r²SCAN predicts that Ta3V8Mo (P3m1, No. 156) has a real part of the relative permittivity at 633 nm of 5.3 and an ε″(633 nm) of 39.

r²SCAN predicts that MgAgZnAl2 (I4mm) has a real part of the relative permittivity at 633 nm of -1.5 and an ε″(633 nm) of 30.

r²SCAN predicts that La2Rh3CuGa4 (P-4m2, No. 115) has a real part of the relative permittivity at 633 nm of -2.9 and an ε″(633 nm) of 18.

r²SCAN predicts that ScB9N (R-3m, No. 166) has a real part of the relative permittivity at 633 nm of 5.0 and an ε″(633 nm) of 2.3.

r²SCAN gives ordered Ta0.5Nb0.5Pd2 (Pmmm, No. 47) a real part of the relative permittivity at 633 nm of 5.9 and an ε″(633 nm) of 21.

r²SCAN gives PdGaSb (P42/mmc, No. 131) a real part of the relative permittivity at 633 nm of -11 and an ε″(633 nm) of 20.

r²SCAN predicts that LaPd4In2Al (R-3m, No. 166) has a real part of the relative permittivity at 633 nm of -9.1 and an ε″(633 nm) of 7.3.

r²SCAN predicts that Ti2Rh3In2 (R-3m, No. 166) has a real part of the relative permittivity at 633 nm of 10 and an ε″(633 nm) of 18.